DFT results

transition-state theory on ωB97M-V//r2SCAN+rVV10 predicts that the reaction O-H* + Hf(NEtMe)4 → O-Hf(NEtMe)3* + HNEtMe (with further changes of bonds; Hf(NEtMe)4 = tetrakis(ethylmethylamido)hafnium) on amorphous SiO2 film surface with an areal OH density of 4.1/nm² (surface cell area 1.45 nm², p = 10 Pa) (remark: r2SCAN+rVV10 missed its lab check on sticking probabilities; an upper limit; no saddle was found; one patch of a glass that a learned potential made; other bonds change too; the slab has a lower form) has a log10 of net reaction events per site per second at 150 °C, disregarding competing reactions of 4.1, a log10 of net reaction events per site per second at 250 °C, disregarding competing reactions of 4.1, a log10 of net reaction events per site per second at 350 °C, disregarding competing reactions of 4.0 and a log10 of net reaction events per site per second at 450 °C, disregarding competing reactions of 4.0.